Calculated properties

r2SCAN+rVV10 predicts that a surface Hf atom (bonded to 6 O, and to Si of the adsorbate; 1.5 Å below the adsorbate-free surface's top heavy atom) beside intact adsorbed SiH2 on hydroxylated (1̄11) face of monoclinic-phase HfO₂ bearing 2.3 terminal and 2.3 bridging OH groups per square nanometer (coverage 0.76 per nm²) has a shortest bond length Hf-O of 2.05 Å, a longest bond length Hf-O of 2.28 Å and a bond length Hf-Si (to the adsorbate) of 2.79 Å.